Computed values

[DFT (PBE)] antiperovskite AlCo3C, on the lattice of MgCo3C: net moment = 0.00 μB per atom
[DFT (PBEsol)] MnTi2O4 spinel: net moment = 0.53 μB per atom
[DFT (PBE)] SrNi2AuIn3 [Pmmn]: net moment = 0.00 μB per atom
[DFT (PBEsol)] Mn4GaAlB4 [No. 65]: net moment = 0.15 μB per atom
[DFT (PBE)] HfV2GeSi [No. 57]: net moment = 0.00 μB per atom
[DFT (LDA)] Fe2RuPd [No. 123] (remark: not the ground state): net moment = 1.18 μB per atom
[DFT (LDA)] La2FeAlO6 [C2/m]: net moment = 0.50 μB per atom
[DFT (PBEsol)] SnBiVTe4 [R3m]: net moment = 0.30 μB per atom